* Pd3AgAu2O6 (P2/m): r²SCAN DOS within ~0.4 eV of E_F 0.260 states/eV per atom, largest normal-mode wavenumber at the simulation cell's Brillouin-zone center 596.2 cm-1, energy relative to the composition-weighted average of PdAgO2 and PdAuO2 in their Pmmm forms -24.89 meV atom⁻¹
* orthorhombic WGe5C6 (C222, No. 21): v2-sregTM DOS within ~0.4 eV of E_F 0.328 states/eV per atom
* tetragonal intermetallic Sc6CuAuIn4 (I4/mmm, No. 139), +3% biaxial strain in the (001) plane, other dimensions held: r²SCAN DOS within ~0.4 eV of E_F 0.733 states/eV per atom, energy difference ΔE with respect to the unstrained lattice 18.17 meV atom⁻¹, average in-plane normal stress (+ tensile, − compressive) 4.412 GPa
* tetragonal scandium ruthenium silicide ScRu2Si2 (I4/mmm, No. 139): PBEsol (remark: doubtful: it relaxed to a cell whose proportions differ from the given one's by over 8%) DOS within ~0.4 eV of E_F 0.519 states/eV per atom, largest normal-mode wavenumber at the simulation cell's Brillouin-zone center 460.4 cm-1
* Ti4Zr3VGe4 (I-42m): PBEsol DOS within ~0.4 eV of E_F 0.813 states/eV per atom, largest normal-mode wavenumber at the simulation cell's Brillouin-zone center 286.9 cm-1
* orthorhombic chromium titanium hafnium nitride CrTiHfN3 (Imm2, No. 44): r²SCAN DOS within ~0.4 eV of E_F 0.329 states/eV per atom, DOS spin polarization near E_F -16.68 %, maximum site-projected spin moment 2.552 μ_B
* cubic GeS2 (Pa-3, No. 205): r2SCAN+D3(BJ) DOS within ~0.4 eV of E_F 0.313 states/eV per atom, total energy with respect to the I-42d structure 428.7 meV atom⁻¹
* trigonal tin indium telluride SnIn4Te7 (P-3m1, No. 164): mTASK DOS within ~0.4 eV of E_F 0.192 states/eV per atom